First-principles data

Within transition-state theory on rev-vdW-DF2//r2SCAN+rVV10, the reaction Y-O-H* + GaMe3 → Y-O-GaMe2* + CH4 (next cycle's ligand exchange; following O-H* + YCp3 → O-Y(C5H5)2* + CpH and then O-Y(C5H5)2* + H2O → O-Y(C5H5)(OH)* + CpH and then O-Y(C5H5)(OH)* + H2O → O-Y(OH)2* + CpH; the grafted Y is bonded to three O and one OH of the surface) on SiO$_2$(101) (α-cristobalite, 4.9 single silanols/nm²) (1.63 nm² supercell) (remark: r2SCAN+rVV10 missed its lab check on barriers; a surface group had already gained or lost an atom, unlike in the equation; the starting fragment isn't quite the equation's) is found to have a log10 of the rate constant of crossing the barrier in s⁻¹ (from the adsorbed state, 400 °C) of 4.5.
The etch step (*Ge)GeF3 + *Ge-F → *Ge + *Ge + GeF4(g) (GeF4 leaving, with a neighbour's F; once the site has reacted with 2 F2) on F-covered Ge(110) with one adatom bound to each topmost Ge (1.36 nm² surface cell) was studied in transition-state theory on HSE06-D3(BJ)//r2SCAN+rVV10 (remark: r2SCAN+rVV10 missed its lab check on barriers), where its log10 of the rate constant of crossing the barrier in s⁻¹ (25 °C) equals -5.6, its log10 of the rate constant of crossing the barrier in s⁻¹ (250 °C) equals 2.3 and its log10 of the rate constant of crossing the barrier in s⁻¹ (600 °C) equals 6.5.
The reaction Si-H* + Fe(iPr-amd)2 → Si-Fe(iPr-amd)* + HiPr-amd (ligand exchange on a hydrogen-ended surface; iPr-amd = N,N'-diisopropylacetamidinato) on H-covered Si(100)-(2×1) at 1 ML (one H per dimer atom) (1.18 nm² surface cell) was studied in transition-state theory on r2SCAN+rVV10 (remark: not checked against measurements; crowded by its periodic images; the products lie above the transition state), where its log10 of the rate constant of crossing the barrier in s⁻¹ (from the adsorbed state, 100 °C) equals 5.2, its log10 of the rate constant of crossing the barrier in s⁻¹ (from the adsorbed state, 200 °C) equals 6.8, its log10 of the rate constant of crossing the barrier in s⁻¹ (from the adsorbed state, 300 °C) equals 7.8 and its log10 of the rate constant of crossing the barrier in s⁻¹ (from the adsorbed state, 400 °C) equals 8.5.
Within transition-state theory on r2SCAN+rVV10, the reaction O-H* + Fe(iPr-amd)2 → O-Fe(iPr-amd)* + HiPr-amd (first ligand exchange; iPr-amd = N,N'-diisopropylacetamidinato) on hydroxylated α-Al2O3(0001), with 15.3 bridging OH per nm² (1.37 nm² cell) (remark: this method missed its lab check on barriers; crowded by its periodic images; the products lie above the transition state) is found to have a log10 of the rate constant of crossing the barrier in s⁻¹ (from the adsorbed state, 100 °C) of 10.0, a log10 of the rate constant of crossing the barrier in s⁻¹ (from the adsorbed state, 200 °C) of 10.6, a log10 of the rate constant of crossing the barrier in s⁻¹ (from the adsorbed state, 300 °C) of 11.0 and a log10 of the rate constant of crossing the barrier in s⁻¹ (from the adsorbed state, 400 °C) of 11.2.
The reaction H* + H* → H2(g) (recombinative desorption) at two neighbouring top atoms (Al-H and Al-H) on hydrogen-covered AlN(0001) (H on three of every four top atoms, 1.00 nm² cell) was studied in transition-state theory on rev-vdW-DF2//r2SCAN+rVV10 (remark: r2SCAN+rVV10 missed its lab check on barriers; a higher saddle may lie on the way; the products lie above the transition state), where its log10 of the rate constant of crossing the barrier in s⁻¹ (1100 °C) equals 5.6, its log10 of the rate constant of crossing the barrier in s⁻¹ (1350 °C) equals 6.8 and its log10 of the rate constant of crossing the barrier in s⁻¹ (1600 °C) equals 7.7.
Within transition-state theory on rev-vdW-DF2//r2SCAN+rVV10, the reaction N-H* + N-Ta(NH2)4* → (N)2Ta(NH2)3* + NH3 (condensation; following N-H* + TaCl5 → N-TaCl4* + HCl and then N-TaCl4* + NH3 → N-TaCl3(NH2)* + HCl and then N-TaCl3(NH2)* + NH3 → N-TaCl2(NH2)2* + HCl and then N-TaCl2(NH2)2* + NH3 → N-TaCl(NH2)3* + HCl and then N-TaCl(NH2)3* + NH3 → N-Ta(NH2)4* + HCl; the grafted Ta is bonded to one NH of the surface) on β-Si$_3$N$_4$(0001) with respective NH$_2$ and NH surface densities of 6.0 and 6.0 nm⁻² (1.50 nm² supercell) (remark: not checked against measurements; may be largely strain) is found to have a log10 of the rate constant of crossing the barrier in s⁻¹ (100 °C) of -2.9, a log10 of the rate constant of crossing the barrier in s⁻¹ (200 °C) of 0.0, a log10 of the rate constant of crossing the barrier in s⁻¹ (300 °C) of 1.9 and a log10 of the rate constant of crossing the barrier in s⁻¹ (400 °C) of 3.2.
Within transition-state theory on HSE06-D3(BJ)//r2SCAN+rVV10, the reaction GeCl3* → GeCl2* + Cl* (decomposition of an adsorbed fragment; the group's Cl moves to a surface Ge atom that is two bonds from its site, and its Ge atom bonds to a surface Ge atom that is two bonds from its site) at the two atoms of one dimer (Ge-GeCl3 and Ge-Cl) on otherwise clean 1 ML Ge/Si(001)-(2×1) (2.36 nm² surface cell) (remark: r2SCAN+rVV10 missed its lab check on barriers; a state with two lone dangling bonds may have a lower, spin-polarized form; may be too high, as neighbouring dimers tilt alike at a saddle) is found to have a log10 of the rate constant of crossing the barrier in s⁻¹ (400 °C) of 7.7, a log10 of the rate constant of crossing the barrier in s⁻¹ (600 °C) of 8.9, a log10 of the rate constant of crossing the barrier in s⁻¹ (800 °C) of 9.7 and a log10 of the rate constant of crossing the barrier in s⁻¹ (1000 °C) of 10.2.